single HCl molecule on freestanding graphene with a pore formed by removing one six-carbon ring and substituting N for the 6 edge atoms by r²SCAN+rVV10 -> ΔZPE at the permeation transition state relative to the gas phase 0.075 eV